Simulation summary

r2SCAN on HSE06 geometries run on wurtzite GaN in P63mc, Mn on Ga's site next to O on N's site, charge 0, spin 5/2, about Cs symmetry, nucleus: Ga with 4 N at 1.90 to 1.96 Å, 3.2 Å from the atom with the most spin finished: ⁶⁹Ga quadrupolar coupling constant C_Q = -10.8 MHz, spin density integrated over the atom's Voronoi cell = 0.010 electrons